According to a collision-limit estimate on ωB97M(2)//PBE0-D3(BJ), the gas-phase reaction BiH2(NH2) → BiH2 + NH2 (remark: not checked against measurements) has a log₁₀ of the upper-bound high-pressure-limit rate coefficient in s⁻¹ at 200 °C of -6.7, a log₁₀ of the upper-bound high-pressure-limit rate coefficient in s⁻¹ at 300 °C of -2.6 and a log₁₀ of the upper-bound high-pressure-limit rate coefficient in s⁻¹ at 400 °C of 0.4.
At the a collision-limit estimate on r2SCAN-D4//PBE0-D3(BJ) level, the gas-phase reaction Hf(NCO)4 → Hf(NCO)3 + NCO (remark: not checked against measurements) shows a log₁₀ of the upper-bound high-pressure-limit rate coefficient in s⁻¹ at 200 °C of -37.6, a log₁₀ of the upper-bound high-pressure-limit rate coefficient in s⁻¹ at 300 °C of -27.7 and a log₁₀ of the upper-bound high-pressure-limit rate coefficient in s⁻¹ at 400 °C of -20.7.
According to a collision-limit estimate on ωB97M(2)//PBE0-D3(BJ), the gas-phase reaction Mo(PF3)4 → Mo(PF3)3 + PF3 (remark: not checked against measurements) has a log₁₀ of the upper-bound high-pressure-limit rate coefficient in s⁻¹ at 200 °C of 2.4, a log₁₀ of the upper-bound high-pressure-limit rate coefficient in s⁻¹ at 300 °C of 5.2 and a log₁₀ of the upper-bound high-pressure-limit rate coefficient in s⁻¹ at 400 °C of 7.2.
According to a collision-limit estimate on PBE0-D3(BJ), the gas-phase reaction SeH(CF3) → SeH + CF3 (remark: not checked against measurements) has a log₁₀ of the upper-bound high-pressure-limit rate coefficient in s⁻¹ at 200 °C of -11.0, a log₁₀ of the upper-bound high-pressure-limit rate coefficient in s⁻¹ at 300 °C of -6.1 and a log₁₀ of the upper-bound high-pressure-limit rate coefficient in s⁻¹ at 400 °C of -2.6.
According to a collision-limit estimate on r2SCAN-D4//PBE0-D3(BJ), the gas-phase reaction GeMe3(NEtMe) → GeMe3 + NEtMe (remark: not checked against measurements) has a log₁₀ of the upper-bound high-pressure-limit rate coefficient in s⁻¹ at 200 °C of -11.4, a log₁₀ of the upper-bound high-pressure-limit rate coefficient in s⁻¹ at 300 °C of -6.0 and a log₁₀ of the upper-bound high-pressure-limit rate coefficient in s⁻¹ at 400 °C of -2.2.
According to a collision-limit estimate on ωB97M(2)//PBE0-D3(BJ), the gas-phase reaction Zr(NHMe)4 → Zr(NHMe)3 + NHMe (remark: not checked against measurements) has a log₁₀ of the upper-bound high-pressure-limit rate coefficient in s⁻¹ at 200 °C of -23.4, a log₁₀ of the upper-bound high-pressure-limit rate coefficient in s⁻¹ at 300 °C of -16.0 and a log₁₀ of the upper-bound high-pressure-limit rate coefficient in s⁻¹ at 400 °C of -10.8.
According to a collision-limit estimate on ωB97M-V//PBE0-D3(BJ), the gas-phase reaction Si(allyl)(OMe)3 → Si(OMe)3 + allyl (remark: not checked against measurements) has a log₁₀ of the upper-bound high-pressure-limit rate coefficient in s⁻¹ at 200 °C of -18.8, a log₁₀ of the upper-bound high-pressure-limit rate coefficient in s⁻¹ at 300 °C of -12.1 and a log₁₀ of the upper-bound high-pressure-limit rate coefficient in s⁻¹ at 400 °C of -7.4.
According to a collision-limit estimate on CCSD(T)//PBE0-D3(BJ), the gas-phase reaction [In(OMe)]2 → 2 In(OMe) (remark: not checked against measurements) has a log₁₀ of the upper-bound high-pressure-limit rate coefficient in s⁻¹ at 200 °C of 0.5, a log₁₀ of the upper-bound high-pressure-limit rate coefficient in s⁻¹ at 300 °C of 3.5 and a log₁₀ of the upper-bound high-pressure-limit rate coefficient in s⁻¹ at 400 °C of 5.6.
According to a collision-limit estimate on r2SCAN-D4//PBE0-D3(BJ), the gas-phase reaction Ti(tBu)(NMe2)3 → Ti(NMe2)3 + tBu (remark: not checked against measurements) has a log₁₀ of the upper-bound high-pressure-limit rate coefficient in s⁻¹ at 200 °C of -2.5, a log₁₀ of the upper-bound high-pressure-limit rate coefficient in s⁻¹ at 300 °C of 1.4 and a log₁₀ of the upper-bound high-pressure-limit rate coefficient in s⁻¹ at 400 °C of 4.2.
According to a collision-limit estimate on CCSD(T)//PBE0-D3(BJ), the gas-phase reaction ZrEt(NMe2)3 → Zr(NMe2)3 + Et (remark: not checked against measurements) has a log₁₀ of the upper-bound high-pressure-limit rate coefficient in s⁻¹ at 200 °C of -12.1, a log₁₀ of the upper-bound high-pressure-limit rate coefficient in s⁻¹ at 300 °C of -6.6 and a log₁₀ of the upper-bound high-pressure-limit rate coefficient in s⁻¹ at 400 °C of -2.8.
At the a collision-limit estimate on CCSD(T)//PBE0-D3(BJ) level, the gas-phase reaction SnCl2(NMe2)2 → SnCl2(NMe2) + NMe2 (remark: not checked against measurements) shows a log₁₀ of the upper-bound high-pressure-limit rate coefficient in s⁻¹ at 200 °C of -4.1, a log₁₀ of the upper-bound high-pressure-limit rate coefficient in s⁻¹ at 300 °C of 0.3 and a log₁₀ of the upper-bound high-pressure-limit rate coefficient in s⁻¹ at 400 °C of 3.3.
According to a collision-limit estimate on r2SCAN-D4//PBE0-D3(BJ), the gas-phase reaction Te(NMe2) → Te + NMe2 (remark: not checked against measurements; spin-orbit coupling is treated only roughly) has a log₁₀ of the upper-bound high-pressure-limit rate coefficient in s⁻¹ at 200 °C of -2.9, a log₁₀ of the upper-bound high-pressure-limit rate coefficient in s⁻¹ at 300 °C of 0.5 and a log₁₀ of the upper-bound high-pressure-limit rate coefficient in s⁻¹ at 400 °C of 2.9.